DFT results

r²SCAN+rVV10 run on SnCu₂CaGeTe₄ (space group No. 8) finished: total magnetic moment per atom = 0.00 μB/atom